Calculations on Rb₂GeBr₄ in I4/mmm with HSE06 hybrid DFT yield a theoretical band gap of 1.68 eV.
Calculations on LiLuBr₄ in P2/c with r2SCAN+rVV10 yield a net magnetic moment μ of 0.00 Bohr magnetons per atom.